DFT results

Task: estimate the HSE06 hybrid DFT result for Co₆HfSi₆TaTi (space group Fmm2, no. 42) (at 15 GPa).
Answer: density of states within about 0.4 eV of the Fermi level 0.292 states/eV per atom

Q: What does DFT (PBEsol) give for the Ta-Nb-Ru-Co compound Ta₂Nb₂Ru₅Co (space group C2/m, no. 12) (remark: doubtful: it relaxed to a cell whose proportions differ from the given one's by over 8%)?
A: The density of states within about 0.4 eV of the Fermi level is 0.642 states/eV per atom and the energy relative to the Cm order with 80% unlike pairs is 4.963 meV/atom.

Q: What does DFT (PBEsol) give for Y4GeBiSe2 (space group Cmmm)?
A: The density of states within about 0.4 eV of the Fermi level is 0.306 states/eV per atom and the energy relative to the P2/m order is -30.24 meV/atom.

Q: What does PBEsol+SOC give for CN₂Pd (space group Cmcm, no. 63) (at the lattice parameters of NiCN₂) (remark: doubtful: a missing or small moment may come from starting with too little spin, or none)?
A: The density of states within about 0.4 eV of the Fermi level is 0.269 states/eV per atom.

Q: What does DFT-LDA give for SrCuMnGe₂ (strontium copper manganese germanide) (space group F222, no. 22) (I4̄m2 ordering)?
A: The density of states within about 0.4 eV of the Fermi level is 0.527 states/eV per atom, the spin polarisation near the Fermi level is -3.28 % and the largest spin moment on one atom is 3.164 μB.

Q: What does GFN1-xTB (tight binding) give for AgMo₆Se₈ Chevrel phase?
A: The density of states within about 0.4 eV of the Fermi level is 1.091 states/eV per atom.

Q: What does rVV10 give for the Ti-Nb-Ir compound Ti₅NbIr₆ (space group Immm, no. 71)?
A: The density of states within about 0.4 eV of the Fermi level is 0.629 states/eV per atom.

Task: estimate the HSE06 hybrid DFT result for C₅Nb₂Si₂Zr (space group P3m1, no. 156) (P3m1 configuration, 40% heteroatomic pairs).
Answer: density of states within about 0.4 eV of the Fermi level 0.198 states/eV per atom

Q: What does r2SCAN meta-GGA give for TaRuP (tantalum ruthenium phosphide) (space group Pnma, no. 62)?
A: The density of states within about 0.4 eV of the Fermi level is 0.302 states/eV per atom.

Q: What does r²SCAN+rVV10+SOC give for Mg4Ag2Au4InHg (space group P2/m)?
A: The density of states within about 0.4 eV of the Fermi level is 0.245 states/eV per atom.

Task: estimate the DFT (PBEsol) result for the Ru-Ni-Cu-Al compound Ru₂NiCuAl₂ (space group P4mm, no. 99) (at 20 GPa).
Answer: density of states within about 0.4 eV of the Fermi level 0.777 states/eV per atom

Task: estimate the rev-vdW-DF2 result for CdSn₃O₄ (cadmium tin oxide) (space group P4mm, no. 99) (at the lattice parameters of MgSn₃O₄).
Answer: density of states within about 0.4 eV of the Fermi level 0.141 states/eV per atom